Computed values

With HSE06, we obtain for Ga$_{4}$Ta$_{3}$NbO$_{16}$ in C2, No. 5 an energy of formation of -2.54 eV per atom.